Task: estimate the HSE result for tetragonal BaTi2As2O (P4/mmm).
Answer: calculated E_g 0.00 eV